formula & system & method & remark & harmonic wavenumber [cm-1] \\
\hline
bare Ru(0001) surface & band of the rock of CH3 bonded to three Ru (the lower in wavenumber of 2 such; one mode per cell) at the reacting site after the step AlMe2(OiPr) → AlMe(OiPr)* + Me*, cell area 1.0 nm² & rev-vdW-DF2 & such values missed their lab check in r2SCAN+rVV10; the product may have lower forms & 441 \\
amorphous SiO2 slab bearing 4.1 OH per square nanometer of surface & band of the O-H stretch of weakly hydrogen-bonded OH bonded to Si (one mode per cell) at the reacting site after the step O-H* + O-Si(nPr)Cl2* → (O)2Si(nPr)Cl* + HCl (earlier: Si(nPr)Cl3 binds at O-H and loses Cl as HCl), cell area 1.5 nm² & rev-vdW-DF2 & such values missed their lab check in r2SCAN+rVV10; one small patch, and a learned potential made the glass; the product may have lower forms & 3640 \\